hybrid DFT (HSE06) run on monoclinic Ga2AlP3 (Cc, #9) finished: cell parameter a = 6.699 Å, lattice parameter b = 11.60 Å, cell parameter along the c axis = 6.699 Å, crystal density = 3.510 g/cm3, mean distance to the closest neighbouring atom = 2.367 Å, ∠(a, c) of the conventional cell = 109.5 deg
DFT (r2SCAN) run on Pt, substitutional Pb (Pb_{Pt}), 1 out of 27 finished: cell parameter a = 3.961 Å, average nearest-neighbor distance at the 12-coordinate dopant site = 2.821 Å, change in cell volume per atom = 1.621 %
r2SCAN+rVV10 run on monoclinic HfS3 (P21/m, #11), Pb replacing S (Pb_{S}) (site 2 of 3), 1 out of 24 finished: cell parameter a = 5.015 Å, lattice parameter b = 3.583 Å, cell parameter along the c axis = 9.494 Å, average distance from the impurity site to its closest neighbour = 2.729 Å, change in cell volume per atom = 2.699 %
DFT-PBEsol run on Rh4NiSi2 (R-3m), Ge substituting for Si, 1 in 8 finished: cell parameter a = 4.032 Å, cell parameter along the c axis = 19.72 Å, average nearest-neighbor distance at the 8-coordinate dopant site = 2.503 Å, change in cell volume per atom = 0.728 %